Computed values

* hexagonal intermetallic Mg3Ir2PtIn3 [P-62m, no. 189], (10-10) slab, thickness t = 13.2 Å: TM density of electronic states g(E) within roughly 0.2 eV on either side of the Fermi level 0.416 states/eV per atom
* intermetallic BaCd, (110) surface slab, thickness ≈ 9 Å, Sr substituted for the outermost Ba: r²SCAN density of electronic states g(E) within roughly 0.2 eV on either side of the Fermi level 0.813 states/eV per atom
* monoclinic intermetallic Y2PtGa2 [C2/m, no. 12], (010) slab, thickness t = 6.4 Å: HSE06 density of electronic states g(E) within roughly 0.2 eV on either side of the Fermi level 0.612 states/eV per atom
* orthorhombic intermetallic Y6Rh5Cu [Cmmm, no. 65], (010) slab, thickness t = 21.5 Å: r²SCAN density of electronic states g(E) within roughly 0.2 eV on either side of the Fermi level 0.521 states/eV per atom
* intermetallic TiPt4, (001) surface slab, thickness: approx. 14 Å, indexing: ordered cell, substitution: Ir for outermost Pt: PBEsol density of electronic states g(E) within roughly 0.2 eV on either side of the Fermi level 0.849 states/eV per atom
* W2TiVO8 [Imm2], (010) surface, 10.1 Å film: PBEsol (remark: doubtful) density of electronic states g(E) within roughly 0.2 eV on either side of the Fermi level 0.550 states/eV per atom, spin polarisation of the electronic states near the Fermi level 35.81 %, highest spin magnetic moment among all atomic sites 1.203 Bohr magnetons
* rhombohedral Cu2MoCl6 (copper molybdenum chloride) [R3, no. 146], two-dimensional structure, 1 monolayer: vdW-DF2 density of electronic states g(E) within roughly 0.2 eV on either side of the Fermi level 0.565 states/eV per atom, spin polarisation of the electronic states near the Fermi level 100 %, highest spin magnetic moment among all atomic sites 1.726 Bohr magnetons
* monoclinic Ag5SnSe6 (silver tin selenide) [C2/m, no. 12], (010) slab, thickness t = 5.8 Å: PBEsol density of electronic states g(E) within roughly 0.2 eV on either side of the Fermi level 0.550 states/eV per atom
* hexagonal ZrTiAs2 (zirconium titanium arsenide) [P63mc, no. 186], (11-20) slab, thickness t = 5.5 Å: r²SCAN density of electronic states g(E) within roughly 0.2 eV on either side of the Fermi level 0.506 states/eV per atom
* tetragonal CaPt2AlGe (calcium platinum aluminum germanide) [P4/nmm, no. 129], (100) slab, thickness t = 8.2 Å: LDA density of electronic states g(E) within roughly 0.2 eV on either side of the Fermi level 0.498 states/eV per atom
* tetragonal intermetallic YCuBi2 [P4/nmm, no. 129]: LDA (remark: doubtful) density of electronic states g(E) within roughly 0.2 eV on either side of the Fermi level 0.348 states/eV per atom
* orthorhombic Cr4N (chromium nitride) [Fdd2, no. 43]: PBEsol density of electronic states g(E) within roughly 0.2 eV on either side of the Fermi level 1.071 states/eV per atom
* hexagonal intermetallic Mg2RuSn [P63/mmc, no. 194], (0001) slab, thickness t = 8.6 Å: MS-B86bl density of electronic states g(E) within roughly 0.2 eV on either side of the Fermi level 0.597 states/eV per atom
* tetragonal CaRhP (calcium rhodium phosphide) [I41md, no. 109], (110) slab, thickness t = 10.2 Å: r²SCAN+SOC density of electronic states g(E) within roughly 0.2 eV on either side of the Fermi level 0.374 states/eV per atom
* intermetallic CrPt5, (010) surface slab, thickness ≈ 12 Å, Ir substituted for the outermost Pt: PBEsol density of electronic states g(E) within roughly 0.2 eV on either side of the Fermi level 1.153 states/eV per atom, spin polarisation of the electronic states near the Fermi level 27.76 %, highest spin magnetic moment among all atomic sites 1.645 Bohr magnetons
* Sc4Pd2Al [R-3m], (0001) surface, 7.3 Å film: HSE06 density of electronic states g(E) within roughly 0.2 eV on either side of the Fermi level 0.584 states/eV per atom